{"compound": "PtZrGe", "space_group": "F-43m, No. 216", "method": "PET-MAD-S 1.6+D3(BJ) (machine-learned potential)", "formation energy per atom [eV per atom]": -1.10}
{"compound": "Co2MnCs2O4", "space_group": "Cc, No. 9", "method": "PBE+U", "magnetic moment per atom [Bohr magnetons per atom]": 0.00}